Computed values

* monoclinic HfO2 (#14), vacancy–Lu defect pair (V_{O}–Lu_{Hf}), charge 0, spin 1/2, on the O site with 3 Hf at a mean 2.08 Å, about C1 symmetry, nucleus: Lu with 6 O at 2.13 to 2.27 Å, part of the defect, 4.05 Å from the atom with the most spin: DD-PBE0 on HSE06 geometries (remark: the isotropic part lacks core polarization) isotropic ¹⁷⁵Lu hyperfine coupling a 294 MHz, anisotropic ¹⁷⁵Lu hyperfine constant b (A∥ = a + 2b) 24.1 MHz